{"compound": "TeEt2 adsorbed on bare Cu(111)", "system": "molecular adsorption, coverage 1.14 nm⁻²", "method": "vdW-DF2", "minimum Te-Cu distance between adsorbate Te and surface Cu [Å]": 2.74}